{"formula": "Ir3Mg5", "sg": "Cmmm", "xc": "r2SCAN meta-GGA", "nearest neighbours (Mg–Ir) [Å]": 2.65, "nearest neighbours (Mg–Mg) [Å]": 2.72}